According to HISS, the (100) surface of ZrTiAs (I4/mmm) (7.5 Å film) (remark: doubtful: it includes the strain energy of another functional's geometry) has a surface energy σ of 2.2 J/m^2.
At the HSE06 level, the (001) surface of Ta4NbGe3 (I4/mcm) (11.4 Å film) (remark: doubtful: it includes the strain energy of another functional's geometry) shows a surface energy σ of 2.0 J/m^2.
According to HSE06, a (110)-oriented tetragonal Mg2AuSn surface (P4/mmm, No. 123) (13.8 Å thin film) (remark: doubtful: it includes the strain energy of another functional's geometry) has a surface energy σ of 0.6 J/m^2.
According to r²SCAN+D3(BJ)-ATM, a (001)-oriented orthorhombic Ti3SiC surface (Pnma, No. 62) (5.9 Å thin film) has a surface energy σ of 2.7 J/m^2.
According to r²SCAN+rVV10, a (010)-oriented wurtzite-derived ZnTiN2 surface (6.5 Å thin film) has a surface energy σ of 2.0 J/m^2.
At the r²SCAN level, a (100)-oriented orthorhombic CaPd2Sn surface (Pna21, No. 33) (7.5 Å thin film) shows a surface energy σ of 1.0 J/m^2.
According to r²SCAN+rVV10, a (001)-oriented monoclinic ordered PbS0.5Te0.5 surface (C2/m, No. 12) (14.3 Å thin film) (remark: doubtful: it includes the strain energy of another functional's geometry) has a surface energy σ of 0.5 J/m^2.
According to HSE06, the (11-20) surface of LuPtP (P-6m2) (8.1 Å film) (remark: doubtful: it includes the strain energy of another functional's geometry) has a surface energy σ of 1.5 J/m^2.
At the HSE06 level, a (010)-oriented orthorhombic Hf2ZrIn3 surface (Cmmm, No. 65) (19.7 Å thin film) (remark: doubtful: it includes the strain energy of another functional's geometry) shows a surface energy σ of 1.4 J/m^2.
At the PET-OMAD-S+D3(BJ) (machine-learned potential) level, the (101) surface of Cs3Au2Br (P4/mmm) (8.0 Å film) shows a surface energy σ of 0.6 J/m^2.
At the r²SCAN level, a (100)-oriented tetragonal SrZn2InGa surface (I4mm, No. 107) (6.6 Å thin film) shows a surface energy σ of 0.9 J/m^2.
According to HSE12s, a (110)-oriented tetragonal Sc2O surface (I41/amd, No. 141) (10.8 Å thin film) (remark: doubtful: it includes the strain energy of another functional's geometry) has a surface energy σ of 1.7 J/m^2.
According to HSE06, a (010)-oriented orthorhombic YRhGa surface (Pnma, No. 62) (6.4 Å thin film) (remark: doubtful: it includes the strain energy of another functional's geometry) has a surface energy σ of 1.4 J/m^2.
At the PBEsol level, the (010) surface of TaV5C6 (C2/m) (8.9 Å film) shows a surface energy σ of 3.3 J/m^2.
According to HSE06, the (100) surface of Au2Ag3Zn6 (C2/m) (12.5 Å film) (remark: doubtful: it includes the strain energy of another functional's geometry) has a surface energy σ of 0.8 J/m^2.
At the TPSS level, a (11-20)-oriented trigonal Zn3S2Se surface (P3m1, No. 156) (7.7 Å thin film) (remark: doubtful: it includes the strain energy of another functional's geometry) shows a surface energy σ of 0.3 J/m^2.
At the r²SCAN level, a (100)-oriented orthorhombic Ti5Ge surface (Cmmm, No. 65) (3.9 Å thin film) shows a surface energy σ of 1.8 J/m^2.
At the PBEsol level, the (001) surface of LiScSi2O6 (C2/c) (10.1 Å film) shows a surface energy σ of 1.3 J/m^2.
At the optB88-vdW level, a (10-10)-oriented hexagonal TaWGe surface (P-62m, No. 189) (18.3 Å thin film) (remark: doubtful: it includes the strain energy of another functional's geometry) shows a surface energy σ of 2.4 J/m^2.
At the PBEsol level, a (100)-oriented monoclinic Zn6S5Te surface (C2, No. 5) (17.4 Å thin film) shows a surface energy σ of 0.5 J/m^2.
At the HSE06 level, the (100) surface of Ta2W3Si10 (C2/m) (12.5 Å film) (remark: doubtful: it includes the strain energy of another functional's geometry) shows a surface energy σ of 2.5 J/m^2.
According to PBEsol, a (100)-oriented tetragonal CaScSb surface (I4/mmm, No. 139) (6.7 Å thin film) has a surface energy σ of 1.0 J/m^2.
According to PBEsol, a (100)-oriented monoclinic ScZr2Au6 surface (C2/m, No. 12) (4.3 Å thin film) has a surface energy σ of 1.8 J/m^2.
According to HSE06, a (100)-oriented tetragonal Ni3Fe surface (P4/nmm, No. 129) (4.9 Å thin film) (remark: doubtful: it includes the strain energy of another functional's geometry) has a surface energy σ of 1.8 J/m^2.
At the WC level, a (010)-oriented orthorhombic TiMo3 surface (Cmmm, No. 65) (4.5 Å thin film) (remark: doubtful: it includes the strain energy of another functional's geometry) shows a surface energy σ of 2.8 J/m^2.
At the PBEsol level, a (110)-oriented tetragonal Zr2NbPd surface (P4/mmm, No. 123) (9.5 Å thin film) shows a surface energy σ of 2.0 J/m^2.
At the r²SCAN+D4 level, a (311)-oriented cubic CaF2 surface (Fm-3m, No. 225) (6.5 Å thin film) shows a surface energy σ of 1.1 J/m^2. When CaF2 (Fm-3m) is measured, the surface energy is 0.45 J/m² (experimental).
At the LDA level, a (001)-oriented orthorhombic Rb2CuCl2Br2 surface (Cmce, No. 64) (10.7 Å thin film) (remark: doubtful: it includes the strain energy of another functional's geometry) shows a surface energy σ of 0.2 J/m^2.
At the BEEF-vdW level, the (110) surface of Ca2RuRhO6 (C2/m) (11.9 Å film) (remark: doubtful: it includes the strain energy of another functional's geometry) shows a surface energy σ of 1.5 J/m^2.
According to HSE06, a (11-20)-oriented rhombohedral CsAcS2 surface (R3m, No. 160) (4.4 Å thin film) has a surface energy σ of 0.5 J/m^2.
At the PET-OMat-S (machine-learned potential) level, a (11-20)-oriented rhombohedral Co3NiAl3 surface (R3m, No. 160) (4.0 Å thin film) shows a surface energy σ of 1.7 J/m^2.
According to r²SCAN, a (100)-oriented monoclinic HfAu5 surface (C2/m, No. 12) (8.8 Å thin film) has a surface energy σ of 1.1 J/m^2.